[HSE06 on r2SCAN+rVV10 geometries] antipolar orthorhombic Pbca Hf0.5Zr0.5O2 with a cerium cation fraction of 6.25%, epitaxially strained to the (001) plane of the polar phase at +3% biaxial strain, in its own lowest-energy orientation, single Hf15Zr15Ce2O64 SQS (remark: not checked against measurements): computed Eg (counting any defect levels) = 3.95 eV